{"compound": "CuBaSi", "space_group": "Immm, No. 71", "system": "(112) surface plane", "method": "r²SCAN", "WF [eV]": 2.75}
{"compound": "γ2-Zn3Au", "method": "r²SCAN", "ρ [g/cm³]": 10.79, "decomposition energy ΔE_d (compound minus competing phases) [meV/atom]": -23, "E_coh [eV per atom]": 2.14, "Fermi-level density of states [per eV per atom]": 0.25}